compound	symmetry	system	method	result
double perovskite Cs<sub>2</sub>NaYbCl<sub>6</sub>	-	+2.4% equibiaxial strain in (001)	PET-OMat-S (machine-learned potential)	strain energy E<sub>s</sub> 3.564 meV per atom; mean biaxial stress (tension positive) 0.700 GPa
C<sub>2</sub>N<sub>2</sub>O<sub>6</sub>S<sub>2</sub>	C2/c, no. 15	at 1.5 gigapascals	r²SCAN+D3(BJ)	minimum optical phonon frequency ω<sub>min</sub> at the Γ point (imaginary modes negative) 61.01 cm⁻¹
Ca2FeRu3Si2P2	Cm	-	PET-OMat-S (machine-learned potential)	bulk modulus B 112 GPa
ZrNb2Ti3Ge2Si	Amm2	-	MACE-MPA-0 (machine-learned potential)	volume 16.7 A^3/atom